Formula	Space group	System	Functional	Result	lab value
LiBiO₂(OH)₂	P2₁/c, #14	-	r2SCAN+rVV10	crystal density 6.04 g/cc; decomposition energy ΔEd (compound minus competing phases) 11 meV atom⁻¹; E_coh 3.80 eV per atom	-
VGaAl₂	I4/mmm, #139	-	r2SCAN+rVV10	crystal density 5.06 g/cc; decomposition energy ΔEd (compound minus competing phases) -1 meV atom⁻¹; E_coh 4.18 eV per atom; Fermi-level density of states 0.13 per eV per atom	-
orthorhombic lanthanum gallium oxide	-	-	r²SCAN	crystal density 7.19 g/cc; E_coh 6.00 eV per atom	density = 7.208 g/cm³ (perovskite, from unit-cell volume)
Mg4Fe8SiO4(SO4)7F8	P1	-	r2SCAN+U	crystal density 3.36 g/cc; decomposition energy ΔEd (compound minus competing phases) 70 meV atom⁻¹	-
Sr₂GeNbO₆	Fm3̄m, #225	-	r²SCAN	crystal density 5.96 g/cc; decomposition energy ΔEd (compound minus competing phases) 140 meV atom⁻¹; E_coh 5.83 eV per atom	-
Nb2Fe3Co9P7	P-6	-	r²SCAN	crystal density 7.76 g/cc; decomposition energy ΔEd (compound minus competing phases) -31 meV atom⁻¹; E_coh 5.04 eV per atom; Fermi-level density of states 0.38 per eV per atom	-
ReTc₃O	P3̄m1, #164	-	r²SCAN	crystal density 12.20 g/cc; decomposition energy ΔEd (compound minus competing phases) 23 meV atom⁻¹; E_coh 6.31 eV per atom; Fermi-level density of states 0.58 per eV per atom	-
CaPaF₆	Fm3̄m, #225	-	r²SCAN	crystal density 3.62 g/cc; decomposition energy ΔEd (compound minus competing phases) 45 meV atom⁻¹; E_coh 5.82 eV per atom	-
wurtzite zinc(II) sulfide	P6₃mc, #186	-	r2SCAN+rVV10	crystal density 4.18 g/cc; decomposition energy ΔEd (compound minus competing phases) -568 meV atom⁻¹; E_coh 3.35 eV per atom	density = 4.09 g/cm³ (wurtzite 2H, X-ray density); ZnS (phase not stated): cohesive energy = 3.16 eV per atom
Sc₆Zr₃Ti₇N₁₆	R3̄m, #166	no spin	r²SCAN	crystal density 5.39 g/cc; Fermi-level density of states 0.345 per eV per atom	-
Nd6O7Se2	P-3m1	-	r²SCAN	crystal density 6.94 g/cc; decomposition energy ΔEd (compound minus competing phases) 11 meV atom⁻¹	-
Ni6Mo2Sb2O17	R32	-	r2SCAN+U+rVV10	crystal density 5.57 g/cc; decomposition energy ΔEd (compound minus competing phases) 58 meV atom⁻¹	-
YSc₂Rh	Pnma, #62	-	r²SCAN	crystal density 5.03 g/cc; decomposition energy ΔEd (compound minus competing phases) 23 meV atom⁻¹; E_coh 4.93 eV per atom; Fermi-level density of states 0.93 per eV per atom	-
CrNb₂AsTe₃	P2₁/m, #11	-	r²SCAN	crystal density 6.72 g/cc; decomposition energy ΔEd (compound minus competing phases) 46 meV atom⁻¹; E_coh 4.27 eV per atom; Fermi-level density of states 0.36 per eV per atom	-
K4AgBiTe	R3m	-	r2SCAN+rVV10	crystal density 3.35 g/cc; decomposition energy ΔEd (compound minus competing phases) 99 meV atom⁻¹; E_coh 2.35 eV per atom	-
Zr₂TaW₂C₅	P3m1, #156	-	r²SCAN	crystal density 11.49 g/cc; E_coh 7.85 eV per atom; Fermi-level density of states 0.318 per eV per atom	-
tellurium(VI) fluoride	R3̄, #148	-	r2SCAN+rVV10	crystal density 4.18 g/cc; decomposition energy ΔEd (compound minus competing phases) -593 meV atom⁻¹; E_coh 3.34 eV per atom	TeF6 (phase not stated): density = 4 g/cm³ (82 K)
BeSiB₂	I4₁/amd, #141	-	r²SCAN	crystal density 2.65 g/cc; decomposition energy ΔEd (compound minus competing phases) 223 meV atom⁻¹; E_coh 5.07 eV per atom; Fermi-level density of states 0.01 per eV per atom	-
Sr₂TiGeO₆	P4/mmm, #123	-	r²SCAN	crystal density 5.67 g/cc; decomposition energy ΔEd (compound minus competing phases) 38 meV atom⁻¹; E_coh 5.87 eV per atom	-
Zr23Sn8RuO64	P-42m	-	r²SCAN	crystal density 6.46 g/cc; decomposition energy ΔEd (compound minus competing phases) 67 meV atom⁻¹; E_coh 6.70 eV per atom	-
MgB₂C₂	Pnnm, #58	-	r²SCAN	crystal density 2.54 g/cc; decomposition energy ΔEd (compound minus competing phases) -108 meV atom⁻¹; E_coh 6.08 eV per atom	-
lanthanum cobalt oxide	P2₁/m, #11	-	r²SCAN	crystal density 6.39 g/cc; decomposition energy ΔEd (compound minus competing phases) 39 meV atom⁻¹; E_coh 5.96 eV per atom	LaCoO3 (perovskite, R-3c): density = 7.3 g/cm³ (from unit-cell volume)
Ba₅Sb₂O₂	Amm2, #38	-	r²SCAN	crystal density 5.29 g/cc; decomposition energy ΔEd (compound minus competing phases) 38 meV atom⁻¹; E_coh 4.30 eV per atom	-
Sr₃BN₃	P4/mmm, #123	-	r2SCAN+rVV10	crystal density 4.32 g/cc; decomposition energy ΔEd (compound minus competing phases) -47 meV atom⁻¹; E_coh 4.95 eV per atom	-
ZnInSbTe	Pmn2₁, #31	-	r2SCAN+rVV10	crystal density 5.69 g/cc; decomposition energy ΔEd (compound minus competing phases) 28 meV atom⁻¹; E_coh 2.75 eV per atom	-
Ba2AgTaO5	Cmcm	-	r²SCAN	crystal density 7.32 g/cc; decomposition energy ΔEd (compound minus competing phases) 34 meV atom⁻¹; E_coh 5.93 eV per atom	-
ordered MgTe₀.₅Se₀.₅	I4̄2d, #122	-	r2SCAN+rVV10	crystal density 3.59 g/cc; decomposition energy ΔEd (compound minus competing phases) 22 meV atom⁻¹; E_coh 3.44 eV per atom	-
magnesium ditantalate	Pbcn, #60	-	r²SCAN	crystal density 7.70 g/cc; decomposition energy ΔEd (compound minus competing phases) 50 meV atom⁻¹; E_coh 6.94 eV per atom	-
TlSb₃(N₃)₁₂	P1, #1	-	r2SCAN+rVV10	crystal density 3.28 g/cc; E_coh 3.97 eV per atom	-
Ca₂MnTiO₆	P2₁/c, #14	-	r²SCAN	crystal density 4.33 g/cc; decomposition energy ΔEd (compound minus competing phases) -11 meV atom⁻¹; E_coh 5.96 eV per atom	-
indium(II) oxide	I4/mmm, #139	-	rev-vdW-DF2	crystal density 5.87 g/cc; decomposition energy ΔEd (compound minus competing phases) 15 meV atom⁻¹	-
CsHf₉In₂Bi₃	P3̄m1, #164	-	r2SCAN+rVV10	crystal density 11.14 g/cc; decomposition energy ΔEd (compound minus competing phases) 5 meV atom⁻¹; E_coh 5.19 eV per atom; Fermi-level density of states 0.65 per eV per atom	-